| formula | symmetry | theory | computed direct gap E_g^dir [eV] |
|---|---|---|---|
| GePBr7 | R3, #146 | DFT-HSE06 | 2.26 |